DFT results

We ran DFT (PBEsol) on a (100)-oriented surface of orthorhombic PtNiGe (Pmmn, orthorhombic) (7.0 Å film) and found that its γ_surf is 1.44 J m-2.
When the (110) surface of Co2CrSi (Fm-3m) (8.0 Å film) is calculated with r2SCAN meta-GGA (remark: doubtful: it includes the strain energy of another functional's geometry), the γ_surf is 2.66 J m-2.
We ran PW91 on a (10-10)-oriented surface of GaN (5.6 Å film) (remark: doubtful: it includes the strain energy of another functional's geometry) and found that its γ_surf is 1.42 J m-2.
We ran DFT (PBEsol) on a (010)-oriented surface of monoclinic ordered PbSe0.4Te0.6 (C2/m, monoclinic) (12.6 Å film) and found that its γ_surf is 0.23 J m-2.
We ran DFT (PBE) on a (110)-oriented surface of L10 PtFe (P4/mmm, tetragonal) (5.7 Å film) (remark: doubtful: it includes the strain energy of another functional's geometry) and found that its γ_surf is 2.12 J m-2.
When the (010) surface of Nb2AsP (Imm2) (3.4 Å film) is calculated with DFT (PBE) (remark: doubtful: it includes the strain energy of another functional's geometry), the γ_surf is 1.82 J m-2.
We ran BLYP+D3 on a (11-20)-oriented surface of rhombohedral ordered Ga0.25Al0.75Sb (R3m, rhombohedral) (4.4 Å film) (remark: doubtful: it includes the strain energy of another functional's geometry) and found that its γ_surf is 0.59 J m-2.
When a (11-20)-oriented surface of WC-type ZrS (5.2 Å film) is calculated with PET-OMat-S (machine-learned potential), the γ_surf is 1.30 J m-2.
We ran PET-OMAD-S (machine-learned potential) on a (100)-oriented surface of tetragonal PdAu (P4/nmm, tetragonal) (5.7 Å film) and found that its γ_surf is 1.49 J m-2.
When a (100)-oriented surface of orthorhombic NiIrSi2 (Pmn2_1, orthorhombic) (6.9 Å film) is calculated with MACE-MPA-0 (machine-learned potential), the γ_surf is 1.89 J m-2.
We ran r2SCAN meta-GGA on a (100)-oriented surface of tetragonal TiAl (P4/nmm, tetragonal) (9.8 Å film) and found that its γ_surf is 1.80 J m-2.
We ran DFT (PBEsol) on a (100)-oriented surface of monoclinic InScO3 (C2/m, monoclinic) (23.0 Å film) and found that its γ_surf is 0.99 J m-2.